Computed values

Compound & Method & Remark & Result \\
\hline
elementary step SiI$_3$CH$_2$CHCH$_2$* + * → SiI$_2$CH$_2$CHCH$_2$* + I* on NiSi$_2$(111) with Si termination & rev-vdW-DF2 & - & Si-I separation at the saddle point for the dissociating bond 2.97 Å; abs(ν$_{imag}$) at the TS, rigid slab 42 cm-1; Q$_{ads}$^TS (Bader, net) -1.44 e; ZPE correction to the forward barrier -0.03 eV \\
elementary step SiClI$_3$* + * → SiClI$_2$* + I* on CoSi$_2$(111) with Si termination & rev-vdW-DF2 & - & Si-I separation at the saddle point for the dissociating bond 2.84 Å; abs(ν$_{imag}$) at the TS, rigid slab 47 cm-1; Q$_{ads}$^TS (Bader, net) -0.25 e; ZPE correction to the forward barrier -0.03 eV \\
the reaction SiI2CH3* → SiICH3* + I* on Si-terminated tetragonal MoSi2(112) & rev-vdW-DF2 & - & Si-I separation at the saddle point for the dissociating bond 2.90 Å; abs(ν$_{imag}$) at the TS, rigid slab 15 cm-1; Q$_{ads}$^TS (Bader, net) -0.26 e; ZPE correction to the forward barrier -0.02 eV \\
scission of SiClI$_3$* into SiClI$_2$* and I* on the (100) face of the δ phase of Ni$_2$Si terminated by Ni (axes b < a < c) & rev-vdW-DF2 & the saddle has no imaginary mode on a rigid slab; the barrier may be too low, as DFT didn't follow the whole path; the saddle is mainly another motion than the bond's breaking & Si-I separation at the saddle point for the dissociating bond 2.59 Å; Q$_{ads}$^TS (Bader, net) -0.03 e; ZPE correction to the forward barrier -0.01 eV \\
the reaction SiI2* → SiI* + I* on Si-terminated MnP-type RhSi(011) (axes b < a < c) & rev-vdW-DF2 & - & Si-I separation at the saddle point for the dissociating bond 3.65 Å; abs(ν$_{imag}$) at the TS, rigid slab 126 cm-1; Q$_{ads}$^TS (Bader, net) 0.14 e; ZPE correction to the forward barrier -0.01 eV \\
surface reaction SiI* + H* → HI* + Si* on the Co/Si-terminated CoSi(100) surface & rev-vdW-DF2 & the saddle is mainly another motion than the bond's breaking & Si-I separation at the saddle point for the dissociating bond 3.97 Å; I–H distance in the transition state, forming bond 1.66 Å; abs(ν$_{imag}$) at the TS, rigid slab 64 cm-1; Q$_{ads}$^TS (Bader, net) 0.22 e; ZPE correction to the forward barrier -0.03 eV \\
SiI$_3$CH$_3$* dissociation to SiI$_2$CH$_3$* + I* on Si-terminated PtSi(011) (cell axes ordered b < a < c) & rev-vdW-DF2 & - & Si-I separation at the saddle point for the dissociating bond 2.67 Å; abs(ν$_{imag}$) at the TS, rigid slab 52 cm-1; Q$_{ads}$^TS (Bader, net) -0.11 e; ZPE correction to the forward barrier -0.04 eV \\
SiI$_3$N(C(CH$_3$)(NCH$_3$))(CH$_3$)* → SiI$_2$N(C(CH$_3$)(NCH$_3$))(CH$_3$)* + I* on the Si-terminated IrSi(011) surface (b < a < c) & rev-vdW-DF2 & - & Si-I separation at the saddle point for the dissociating bond 2.58 Å; abs(ν$_{imag}$) at the TS, rigid slab 15 cm-1; Q$_{ads}$^TS (Bader, net) -0.24 e; ZPE correction to the forward barrier -0.01 eV \\
the reaction SiF3I* → SiF3* + I* on Ni/Si-terminated NiSi(010) (axes b < a < c) & rev-vdW-DF2 & - & Si-I separation at the saddle point for the dissociating bond 2.55 Å; abs(ν$_{imag}$) at the TS, rigid slab 87 cm-1; Q$_{ads}$^TS (Bader, net) -0.11 e; ZPE correction to the forward barrier -0.02 eV \\
elementary step SiI$_3$CH$_3$* + * → SiI$_2$CH$_3$* + I* on Mo$_3$Si(110) with Si termination & rev-vdW-DF2 & - & Si-I separation at the saddle point for the dissociating bond 4.41 Å; abs(ν$_{imag}$) at the TS, rigid slab 21 cm-1; Q$_{ads}$^TS (Bader, net) -0.68 e; ZPE correction to the forward barrier -0.01 eV \\
SiClI$_2$(ads) → SiClI(ads) + I(ads) on C54-TiSi$_2$(131) (Si/Ti termination, a < b < c) & rev-vdW-DF2 & - & Si-I separation at the saddle point for the dissociating bond 3.19 Å; abs(ν$_{imag}$) at the TS, rigid slab 63 cm-1; Q$_{ads}$^TS (Bader, net) -0.81 e; ZPE correction to the forward barrier -0.01 eV \\
elementary step SiBr$_2$I* + * → SiBr$_2$* + I* on TaSi$_2$(10$\bar{1}$2) with Si termination & rev-vdW-DF2 & - & Si-I separation at the saddle point for the dissociating bond 3.28 Å; abs(ν$_{imag}$) at the TS, rigid slab 48 cm-1; Q$_{ads}$^TS (Bader, net) -0.54 e; ZPE correction to the forward barrier -0.01 eV \\
elementary step SiH$_2$I$_2$* + * → SiH$_2$I* + I* on tetragonal WSi$_2$(112) with Si termination & rev-vdW-DF2 & - & Si-I separation at the saddle point for the dissociating bond 2.55 Å; abs(ν$_{imag}$) at the TS, rigid slab 106 cm-1; Q$_{ads}$^TS (Bader, net) -0.04 e; ZPE correction to the forward barrier -0.04 eV \\
SiI$_2$N(CH$_3$)$_2$* dissociation to SiIN(CH$_3$)$_2$* + I* over Si-terminated TiSi(210) (lattice constants b < c < a) & rev-vdW-DF2 & - & Si-I separation at the saddle point for the dissociating bond 3.37 Å; abs(ν$_{imag}$) at the TS, rigid slab 19 cm-1; Q$_{ads}$^TS (Bader, net) -0.72 e; ZPE correction to the forward barrier -0.01 eV \\
the reaction SiICH3* → SiCH3* + I* on Si-terminated NbSi2(10-12) & rev-vdW-DF2 & - & Si-I separation at the saddle point for the dissociating bond 2.89 Å; abs(ν$_{imag}$) at the TS, rigid slab 35 cm-1; Q$_{ads}$^TS (Bader, net) -0.23 e; ZPE correction to the forward barrier -0.01 eV \\
reaction SiHI* → SiH* + I* on Si-terminated ZrSi2(021) (axes c < a < b) & rev-vdW-DF2 & - & Si-I separation at the saddle point for the dissociating bond 2.81 Å; abs(ν$_{imag}$) at the TS, rigid slab 38 cm-1; Q$_{ads}$^TS (Bader, net) -0.42 e; ZPE correction to the forward barrier -0.02 eV \\
reaction SiI* + H* → HI* + Si* on Ru/Si-terminated CsCl-type RuSi(110) & rev-vdW-DF2 & - & Si-I separation at the saddle point for the dissociating bond 4.07 Å; I–H distance in the transition state, forming bond 1.67 Å; abs(ν$_{imag}$) at the TS, rigid slab 81 cm-1; Q$_{ads}$^TS (Bader, net) 0.22 e; ZPE correction to the forward barrier -0.04 eV \\
the reaction SiI* → I* + Si* on Cu(111) & rev-vdW-DF2 & the saddle is mainly another motion than the bond's breaking & Si-I separation at the saddle point for the dissociating bond 2.54 Å; abs(ν$_{imag}$) at the TS, rigid slab 30 cm-1; Q$_{ads}$^TS (Bader, net) 0.14 e; ZPE correction to the forward barrier -0.01 eV \\